First-principles data

We ran r2SCAN on the (010) surface of BaCoOS (Cmcm) (ending in S over Ba, from the bulk band edges) and found that its ionization potential is 4.71 eV.